Mg<sub>2</sub>Hg<sub>4</sub>S<sub>3</sub>Te<sub>3</sub> (space group P3m1, No. 156) was studied in PBE (remark: doubtful: it includes the strain energy of another functional's geometry), where its ΔH<sub>f</sub> equals -0.48 eV atom⁻¹.
Within PBE, HfZrCu<sub>6</sub>B (space group P4mm, No. 99) is found to have a ΔH<sub>f</sub> of -0.01 eV atom⁻¹.
LaPd<sub>5</sub> (space group P6/mmm, No. 191) was studied in SevenNet-l3i5 (machine-learned potential), where its ΔH<sub>f</sub> equals -0.57 eV atom⁻¹.
Within r²SCAN, CuPt-ordered GaP<sub>0.5</sub>As<sub>0.5</sub> is found to have a ΔH<sub>f</sub> of -0.48 eV atom⁻¹.